First-principles data

Compound	Symmetry	System	Method	Work function Φ [eV]
Mg₂InGa₂ (100) surface	P4/mbm	terminated by Ga over Mg	r²SCAN	3.90
LaCrGe₃ (101̄1) surface	P6₃/mmc	terminated by 2 Ge over Cr	r²SCAN	4.84